| crystal | space group | case | method | N(E) within ~0.4 eV of EF [states/eV per atom] | electron spin polarization in an energy window around EF [%] | total magnetization of the cell [μ_B] | maximum local spin moment [μ_B] |
|---|---|---|---|---|---|---|---|
| intermetallic Ni3Fe | P63/mmc | substitutional Mn impurity at the Fe site, 1-in-6 replacement | GGA-PBEsol | 0.835 | -42.71 | 28.51 | 3.106 |